First-principles data

Q: What does TASK give for the (001) facet of IrIn2O6 (Pnnm) (t_film = 8.7 Å)?
A: The work function is 4.7 eV.

Task: estimate the DFT-PBEsol result for the (100) facet of RuCoNi (I4mm) (t_film = 10.2 Å).
Answer: work function 4.7 eV